First-principles data

| Formula | Space group | System | Theory | Remark | Result |
|---|---|---|---|---|---|
| tetragonal Mn2Fe3Al4 | I4/mmm | double counting: fixed, bands: r2scan, kelvin: 600 | r²SCAN+DMFT at 600 K with a fixed double counting, paramagnetic, with an assumed rate for phonons | - | DMFT resistivity in the paramagnetic state at 600 K 103 μΩ·cm; paramagnetic DMFT Seebeck coefficient at 600 K 3 uV/K |
| orthorhombic Fe2CoB2 | Cmmm | double counting: fixed, bands: r2scan, kelvin: 600 | r²SCAN+DMFT at 600 K with a fixed double counting, paramagnetic, with an assumed rate for phonons | - | DMFT resistivity in the paramagnetic state at 600 K 96 μΩ·cm |
| K2NiF4-type Sr2VO4 | - | u: 8.0, double counting: following, bands: r2scan, kelvin: 600 | r²SCAN+DMFT at 600 K with U = 8 eV, paramagnetic, with an assumed rate for phonons | - | DMFT resistivity in the paramagnetic state at 600 K 316 μΩ·cm |
| orthorhombic YFe5B2 | Immm | j: 1.2, double counting: fixed, bands: r2scan, kelvin: 600 | r²SCAN+DMFT at 600 K with J = 1.2 eV and a fixed double counting, paramagnetic, with an assumed rate for phonons | - | DMFT resistivity in the paramagnetic state at 600 K 132 μΩ·cm; paramagnetic DMFT Seebeck coefficient at 600 K -2 uV/K |
| tetragonal Fe4Pd5 | I4/mmm | double counting: fixed, bands: pbesol, kelvin: 600 | PBEsol+DMFT at 600 K with a fixed double counting, paramagnetic, with an assumed rate for phonons | - | DMFT resistivity in the paramagnetic state at 600 K 103 μΩ·cm; paramagnetic DMFT Seebeck coefficient at 600 K -6 uV/K |
| tetragonal Fe4Si | I4/m | - | r²SCAN+DMFT at 600 K with a fixed double counting, paramagnetic, with an assumed rate for phonons | - | DMFT resistivity in the paramagnetic state at 600 K 87 μΩ·cm |
| orthorhombic Mn4FeGe | Cmmm | - | r²SCAN+DMFT at 600 K with a fixed double counting, paramagnetic, with an assumed rate for phonons | - | DMFT resistivity in the paramagnetic state at 600 K 152 μΩ·cm; paramagnetic DMFT Seebeck coefficient at 600 K -8 uV/K |
| orthorhombic Y2FeCo2 | Immm | j: 1.1, double counting: fixed, bands: r2scan, kelvin: 600 | r²SCAN+DMFT at 600 K with J = 1.1 eV and a fixed double counting, paramagnetic, with an assumed rate for phonons | - | DMFT resistivity in the paramagnetic state at 600 K 117 μΩ·cm; paramagnetic DMFT Seebeck coefficient at 600 K 4 uV/K |
| MnNiSi | P63/mmc | double counting: fixed, bands: r2scan, kelvin: 600 | r²SCAN+DMFT at 600 K with a fixed double counting, paramagnetic, with an assumed rate for phonons | - | DMFT resistivity in the paramagnetic state at 600 K 203 μΩ·cm; paramagnetic DMFT Seebeck coefficient at 600 K -11 uV/K |
| orthorhombic Mn3FeRh2As3 | Amm2 | - | r²SCAN+DMFT at 600 K with a fixed double counting, paramagnetic, with an assumed rate for phonons | - | DMFT resistivity in the paramagnetic state at 600 K 215 μΩ·cm; paramagnetic DMFT Seebeck coefficient at 600 K -10 uV/K |
| cubic BiCu3Mn4O12 | Im-3 | double counting: fixed, bands: pbesol, kelvin: 600 | PBEsol+DMFT at 600 K with a fixed double counting, paramagnetic, with an assumed rate for phonons | - | DMFT resistivity in the paramagnetic state at 600 K 526 μΩ·cm; paramagnetic DMFT Seebeck coefficient at 600 K -40.3 uV/K |
| Ba4Cu3Mn2O4S4 | Ibam | double counting: following, bands: r2scan, kelvin: 600 | r²SCAN+DMFT at 600 K, paramagnetic, with an assumed rate for phonons | - | DMFT resistivity in the paramagnetic state at 600 K 2060 μΩ·cm; paramagnetic DMFT Seebeck coefficient at 600 K -1.5 uV/K |
| tetragonal Fe4RhGe | P4/mmm | j: 1.4, double counting: fixed, bands: r2scan, kelvin: 600 | r²SCAN+DMFT at 600 K with J = 1.4 eV and a fixed double counting, paramagnetic, with an assumed rate for phonons | - | DMFT resistivity in the paramagnetic state at 600 K 149 μΩ·cm; paramagnetic DMFT Seebeck coefficient at 600 K 3.7 uV/K |
| cubic Co2CrGa | Fm-3m | j: 0.2, double counting: fixed, bands: r2scan, kelvin: 600 | r²SCAN+DMFT at 600 K with J = 0.2 eV and a fixed double counting, paramagnetic, with an assumed rate for phonons | with mostly assumed scattering | DMFT resistivity in the paramagnetic state at 600 K 68 μΩ·cm; paramagnetic DMFT Seebeck coefficient at 600 K -27 uV/K |
| Fe2Si | P-3m1 | - | r²SCAN+DMFT at 600 K with a fixed double counting, paramagnetic, with an assumed rate for phonons | - | DMFT resistivity in the paramagnetic state at 600 K 197 μΩ·cm; paramagnetic DMFT Seebeck coefficient at 600 K -24 uV/K |
| tetragonal Fe2Be | I4/mcm | u: 6.3, j: 0.4, double counting: fixed, bands: r2scan, kelvin: 600 | r²SCAN+DMFT at 600 K with U = 6.3 eV, J = 0.4 eV and a fixed double counting, paramagnetic, with an assumed rate for phonons | with mostly assumed scattering | DMFT resistivity in the paramagnetic state at 600 K 53 μΩ·cm |